Computed values

[r2SCAN with half a core hole] InGaZnO₄ quenched into the amorphous state at 270 K ps⁻¹, O atom (neighbours In at 2.05 Å (which has 5 O), In at 2.05 Å (5 O), In at 2.10 Å (6 O)), defect-free, melt-quenched sample 1, broadened by 1 eV, energy scale aligned to the experimental peak of ZnO (remark: such values missed their lab check; a learned potential made the glass): onset of the O K-edge absorption (where the cross-section reaches 0.25 Mb) = 531.06 eV, centroid of the O K-edge absorption (over 528 to 548 eV) = 538.73 eV, peak energy of the O K-edge absorption (1st of 4 peaks) = 532.7 eV, peak energy of the O K-edge absorption (2nd of 4 peaks) = 536.1 eV, peak energy of the O K-edge absorption (3rd of 4 peaks) = 538.1 eV, peak energy of the O K-edge absorption (4th of 4 peaks) = 543.8 eV